Hf3Zr3VBi2 (space group P31m), Ti substituting for Zr, 1 in 9
functional: DFT (r2SCAN)
substitutional energy: 0.57 eV

ScAg₃As₂O₈ (space group C2/m), oxygen-site sulfur (S_{O}) (site 1 of 3), 1 in every 16 substituted
functional: DFT (LDA)
remark: doubtful: it includes the strain energy of another functional's geometry
substitutional energy: 2.94 eV

Cd₃Hg₃Zn₂Se₈ (space group Cmm2), selenium-site antimony (Sb_{Se}) (next to 2 Cd, 1 Hg and 1 Zn), 1 in every 16 substituted
functional: DFT (r2SCAN)
substitutional energy: 2.08 eV

HfSnTe4 (space group P3m1), In substituting for Sn, 1 in 4
functional: rev-vdW-DF2
substitutional energy: -0.03 eV